Computed values

crystal  symmetry  functional  magnetic moment [μB/atom]
MoON  P-6m2  DFT-r2SCAN  0.00
ZnAl3SiAs5  R3m  DFT-r2SCAN  0.00
Zn2InAsSe2  Imm2  r²SCAN+rVV10  0.00
MgGa2SiAs4  I-42m  HSEsol  0.00